Simulation summary

- clean (1̄11) face of ZrO₂ in the monoclinic phase, Al atom (bonded to 3 Cl, and to O of the surface) of intact adsorbed AlCl3, 0.75 nm⁻² coverage: r2SCAN+rVV10 (remark: at best metastable, as a reacted form is lower) minimum Al–Cl bond length 2.10 angstrom, longest Al–Cl bond length 2.20 angstrom, Al(adsorbate)-O(surface) bond distance 1.74 angstrom, z − z(top heavy atom of the adsorbate-free surface) 1.6 angstrom
- hydroxylated anatase TiO₂(001) surface (4.7 terminal OH/nm²), Al atom (in AlCl2; bonded to 2 Cl, and to 2 O of the surface) of the adsorbed product of the step O-H* + AlCl3 → O-AlCl2* + HCl, 0.78 nm⁻² coverage: r2SCAN+rVV10 (remark: the real surface's full reconstruction is left out; the product may have lower forms) minimum Al–Cl bond length 2.12 angstrom, longest Al–Cl bond length 2.13 angstrom, distance from Al to the nearest surface O atom 1.73 angstrom, Al-O bond length to surface (max) 1.81 angstrom, z − z(top heavy atom of the adsorbate-free surface) 1.0 angstrom